First-principles data

formula & symmetry & system & functional & result \\
\hline
FePt$_{5}$ & P4/mmm & - & PBEsol & volume 14.5 Å³/atom \\
Sc3MnNi2 & P4/mmm & (110) surface, 4.4 Å film & r2SCAN & work function 3.27 eV \\